Computed values

| Formula | Case | Functional | Length of the Cl–Si bond formed in the reaction, in the product geometry [Å] |
|---|---|---|---|
| α-cristobalite SiO2(101) with 4.9 F atoms per nm² | ligand transfer F* + GeCl4 → Cl* + GeFCl3, which hands Cl to a top Si atom (originally bonded to 3 O and 1 F), surface area of 1.63 nm² per cell | r²SCAN+rVV10 | 2.01 |